Computed values

## trigonal CaCdO$_2$ (P3$_1$21)
PBEsol0+SOC results
B$_0$: 101 GPa

## cubic AgIBr$_6$ (Fm$\bar{3}$m)
GGA-PBEsol results
B$_0$: 30 GPa

## tetragonal Ag$_3$CuCl$_4$ (I$\bar{4}$2m)
GFN1-xTB (tight binding) results
B$_0$: 46 GPa

## orthorhombic Sc$_2$HfS$_4$ (Cmmm)
GGA-PBEsol results
B$_0$: 81 GPa

## orthorhombic ordered Na$_{0.5}$Li$_{0.5}$CuBr$_2$ (I222)
GGA-PBEsol results
remark: doubtful: it relaxed to a cell whose proportions differ from the given one's by over 8%
B$_0$: 14 GPa

## trigonal BaBeSbH (P3m1)
GGA-PBEsol results
B$_0$: 51 GPa

## orthorhombic Sn$_2$PbSiO$_8$ (Cmmm)
PET-MAD-S 1.6+D3(BJ) (machine-learned potential) results
B$_0$: 208 GPa

## Ba2Sr3LaCa6 (I4mm)
GGA-PBEsol results
B$_0$: 15 GPa

## rhombohedral Pd$_3$SeS$_5$ (R3)
rVV10 results
B$_0$: 59 GPa

## Zn3Al3Sb2AsSe3 (Cm)
GGA-PBEsol results
B$_0$: 59 GPa

## orthorhombic TiPdCu$_2$ (Pmmn)
GGA-PBEsol results
B$_0$: 173 GPa

## VPd2 (Cmcm)
GGA-PBEsol results
B$_0$: 213 GPa

## rhombohedral CdAlSbSe (R3m)
PET-OMAD-S (machine-learned potential) results
B$_0$: 50 GPa

## tetragonal ordered Na$_{1.5}$Li$_{0.5}$Te (P$\bar{4}$m2)
SevenNet-l3i5+D3(BJ) (machine-learned potential) results
B$_0$: 18 GPa

## cubic Ti$_4$BN$_3$ (Pm$\bar{3}$m)
PET-OMAD-S (machine-learned potential) results
B$_0$: 246 GPa

## CoNi5 (P-6m2)
EAM (force field) results
B$_0$: 163 GPa